Simulation summary

With PBEsol, we obtain for the band of the antisymmetric Mo-O stretch of O bonded to three Mo (the higher in wavenumber of 2 such; one mode per cell) at the reacting site after the step OMe* → O* + CH3* (earlier: OMe is adsorbed alone) on clean Mo(110) (simulation cell of 1.1 nm²) (remark: such values missed their lab check in r2SCAN+rVV10; the product may have lower forms) a harm. freq. of 413 cm-1.
With rev-vdW-DF2, we obtain for the band of the O-H stretch of OH bonded to two Al (3 modes per cell) at the reacting site after the step O-H* + HfI4 → O-HfI3* + HI on hydroxyl-covered (0001) face of alpha-Al2O3 with 15.3 bridged OH groups/nm² (simulation cell of 1.4 nm²) (remark: such values missed their lab check in r2SCAN+rVV10; the product may have lower forms) an intensity-weighted band center in the harmonic approximation of 3642 cm-1.
With rev-vdW-DF2, we obtain for the band of the wag of BH2 bonded to two Ge (one mode per cell) at the reacting site after the step B2H6(g) → BH3* + BH3(g) (at two bonded surface atoms (bare Ge and bare Ge)) on H-terminated Ge(110) (apart from the reaction site) (simulation cell of 1.4 nm²) (remark: the product may have lower forms) a harm. freq. of 629 cm-1.
Calculations on the Al–H complex (Al_Ge–H_i) in alpha-quartz GeO2 (P3121, trigonal) (charge 0, C1 symmetry, local vibrational mode: the 5th highest of 6, in a phonon gap) with r2SCAN (remark: its lab check passed, but had no case like this; may lie within the host's longitudinal optical band) yield a harm. freq. of 637 cm-1.
With r2SCAN, we obtain for the Cd–Be complex (Cd_Ga–Be_i) in alpha-GaN (charge +1, C1 but nearly Cs symmetry, local vibrational mode: the 7th highest of 7, in a phonon gap) (remark: its lab check passed, but had no case like this) a harm. freq. of 451 cm-1 and a harmonic vibrational frequency with one ¹⁴N atom 1.60 Å from the defect's Be replaced by ¹⁵N of 445 cm-1.
Calculations on the band of the C-H stretch of CH2 bonded to C and N (the 2nd highest in wavenumber of 4 such; 3 modes per cell) at the reacting site after the step Si-H* + Hf(NEt2)4 → Si-Hf(NEt2)3* + HNEt2 on dimerized Si(100) slab (2×1 reconstruction, one terminal H per dimer atom) (simulation cell of 1.2 nm²) with PBEsol (remark: the product may have lower forms) yield an intensity-weighted band center in the harmonic approximation of 2871 cm-1.
With PBEsol, we obtain for the band of the rock of NH2 bonded to Al (2 modes per cell) at the reacting site before the step N-H* + Hf(NEtMe)4 → N-Hf(NEtMe)3* + HNEtMe on AlN(10-10), with one NH2 on each top Al and one H on each top N (0.9 nm² cell) (remark: less sure, as it couples to atoms that were held) an intensity-weighted band center in the harmonic approximation of 733 cm-1.
Calculations on the C–H complex (C_Si–H_i) in 3C-SiC (F-43m, cubic) (3C polytype, charge +1, C3v symmetry, local vibrational mode: the 3rd highest of 4, mostly of atoms other than the defect's H and C, in a phonon gap) with r2SCAN (remark: its lab check passed, but had no case like this) yield a harm. freq. of 671 cm-1 and an ω_harm (90-site cell, 1 k-point) of 670 cm-1.
Calculations on N on O's site next to Y on Zr's site in HfZrO4 (Pc) (polar orthorhombic phase, Hf and Zr in alternate (001) planes, charge 0, at a 3-fold site of O, C1 symmetry, local vibrational mode: the only one) with RPBE at r2SCAN's lattice (remark: its lab check passed, but had no case like this; may lie within the host's longitudinal optical band) yield a harm. freq. of 793 cm-1.
With r2SCAN, we obtain for the Zn–H complex (Zn_Cu–H_i) in cuprite (Cu2O) (charge 0, C1 but nearly Cs symmetry, local vibrational mode: the highest of 3, mainly a stretch of Zn-H) (remark: the structure may be metastable in r2SCAN) a harm. freq. of 1576 cm-1 and a harmonic vibrational frequency of the deuterated defect (H → D) of 1123 cm-1.
Calculations on the band of the antisymmetric Hf-O stretch of O bonded to four Hf (one mode per cell) at the reacting site before the step (O)2HfCl2* + H2O → (O)2HfCl(OH)* + HCl (earlier: HfCl4 binds at O-H and loses Cl as HCl, then the grafted group loses Cl as HCl to another O-H) on hydroxylated monoclinic HfO2(-111) slab carrying 2.3 bridging and 2.3 terminal OH groups per square nanometer (simulation cell of 1.3 nm²) with r2SCAN+rVV10 (remark: such values missed their lab check in r2SCAN+rVV10; less sure, as it couples to atoms that were held) yield a harm. freq. of 564 cm-1 and a ν̃_harm with H replaced by ²H of 564 cm-1.
Calculations on the band of the symmetric Si-C stretch of CH3 bonded to Si (mixed with the symmetric Si-O stretch of O bonded to two Si; one mode per cell) at the reacting site before the step O-SiMe3* + AlMe2(OiPr) → O-AlMe(OiPr)* + SiMe4 (earlier: SiMe3(NMe2) binds at O-H and loses NMe2 as HNMe2) on OH-terminated α-cristobalite SiO2(101) with 4.9 single Si-OH groups per nm² (simulation cell of 1.6 nm²) with r2SCAN+rVV10 (remark: such values missed their lab check in r2SCAN+rVV10; less sure, as it couples to atoms that were held) yield a harm. freq. of 600 cm-1 and a ν̃_harm with H replaced by ²H of 545 cm-1.
With HSE06 at r2SCAN's lattice, we obtain for N on O's site next to N on O's site in monoclinic ZrO2 (P21/c) (charge +1, at a 3-fold site of O, C1 symmetry, local vibrational mode: the only one, mainly a stretch of N-N) (remark: its lab check passed, but had no case like this) a harm. freq. of 1194 cm-1.
Calculations on La on Zr's site next to interstitial H in ZrSiO4 (I41/amd) (charge 0, C1 symmetry, local vibrational mode: the 3rd highest of 4, mostly of atoms other than the defect's H, in a phonon gap) with RPBE at r2SCAN's lattice (remark: its lab check passed, but had no case like this) yield an ω_harm (96-site cell, 1 k-point) of 788 cm-1.
Calculations on the band of the C-H stretch of CH bonded to two C and Cu (4 modes per cell) at the reacting site after the step RuCp2 → Ru(C5H5)* + C5H5* on bare Cu(111) (0.9 nm² cell) with rev-vdW-DF2 (remark: such values missed their lab check in r2SCAN+rVV10; the product may have lower forms) yield an intensity-weighted band center in the harmonic approximation of 3106 cm-1.
With r2SCAN+rVV10, we obtain for the band of the skeletal bend at CH bonded to two C and Ru (the lower in wavenumber of 2 such; 2 modes per cell) at the reacting site after the step RuCp2 → Ru(C5H5)* + C5H5* on clean W(110) (simulation cell of 1.1 nm²) (remark: such values missed their lab check in r2SCAN+rVV10; the product may have lower forms) an intensity-weighted band center in the harmonic approximation of 589 cm-1 and a ν̃_harm with H replaced by ²H of 520 cm-1.
With HSE06 at r2SCAN's lattice, we obtain for the Ti–H complex (Ti_Ga–H_i) in monoclinic Ga2O3 (charge +1, at a 6-fold site of Ga, C1 symmetry, local vibrational mode: the 2nd highest of 2, a bend or wag of H across its bond to O) a harm. freq. of 1136 cm-1.
With r2SCAN, we obtain for the B–H complex (B_Ga–H_i) in ZB GaAs (charge +1, Cs symmetry, local vibrational mode: the highest of 6, mainly a stretch of As-H) (remark: the structure may be metastable in r2SCAN; rough, as the stretch pulls hard on its neighbours) a harm. freq. of 2014 cm-1, an ω_harm (64-site cell, 1 k-point) of 2044 cm-1 and a harmonic vibrational frequency of the deuterated defect (H → D) of 1432 cm-1.
Calculations on the band of the symmetric N-C stretch of CH2 bonded to C and N (mixed with the C-C stretch of CH3 bonded to C; rock of CH3 bonded to C; the higher in wavenumber of 2 such; one mode per cell) at the reacting site before the step O-SiH2(NEt2)* + H2O → O-SiH2(OH)* + HNEt2 (earlier: SiH2(NEt2)2 binds at O-H and loses NEt2 as HNEt2) on amorphous InGaZnO4 with 6.9 OH/nm² (simulation cell of 1.2 nm²) with r2SCAN+rVV10 (remark: such values missed their lab check in r2SCAN+rVV10; one small patch, and a learned potential made the glass) yield a harm. freq. of 1039 cm-1.
Calculations on the band of the bend of CH bonded to two C and two Ta (mixed with the bend of CH bonded to two C and Ta; C-C stretch of CH bonded to two C and Ta; the 4th highest in wavenumber of 9 such; 2 modes per cell) at the reacting site after the step RuCp2 → Ru(C5H5)* + C5H5* on bare Ta(110) (1.2 nm² cell) with PBEsol (remark: such values missed their lab check in r2SCAN+rVV10; the product may have lower forms) yield an intensity-weighted band center in the harmonic approximation of 997 cm-1.
Calculations on the band of the O-H stretch of OH bonded to Si (one mode per cell) at the reacting site after the step O-H* + HfCl4 → O-HfCl3* + HCl on β-Si3N4(0001) functionalized with OH at 6.0/nm² and NH at 6.0/nm² (simulation cell of 1.5 nm²) with r2SCAN+rVV10 (remark: such values missed their lab check in r2SCAN+rVV10; the product may have lower forms) yield a harm. freq. of 3807 cm-1, an anharmonic frequency (Morse estimate) of 3620 cm-1 and a ν̃_harm with H replaced by ²H of 2771 cm-1.
Calculations on the C–C complex (C_As–C_As) in zinc blende BAs (charge 0, Cs symmetry, local vibrational mode: the 6th highest of 12 found about its light atoms, in a phonon gap) with r2SCAN (remark: its lab check passed, but had no case like this; the structure may be metastable in r2SCAN; a nearby empty level may soften the modes too much; further local modes may be missing) yield a harm. freq. of 475 cm-1, a wavenumber ν̃ in the harmonic approximation with both defect C atoms labelled with C-13 instead of C-12 of 472 cm-1 and a harmonic frequency with ¹⁰B replacing one ¹¹B atom 1.59 Å from the defect's C of 485 cm-1.
With PBEsol, we obtain for the band of the rock of SiH2 bonded to C and Si (mixed with the motion of the slab's own bonds; Si-Si stretch of SiH2 bonded to C and Si; one mode per cell) at the reacting site after the step SiH3CH3(g) → SiH2CH3* + H* (at the two atoms of one dimer (bare Si and bare Si)) on clean Si0.5Ge0.5(001) (2 × 1) (simulation cell of 2.5 nm²) (remark: the product may have lower forms) a harm. freq. of 427 cm-1.
With r2SCAN, we obtain for Al on Ti's site next to interstitial H in tetragonal SrTiO3 (I4/mcm) (charge 0, C1 but nearly Cs symmetry, local vibrational mode: the 3rd highest of 3, a bend or wag of H across its bond to O) (remark: the perfect host has unstable modes in r2SCAN; may lie within the host's longitudinal optical band) a harm. freq. of 871 cm-1 and a harmonic frequency with ¹⁸O substituted for ¹⁶O at a nearby O site of 866 cm-1.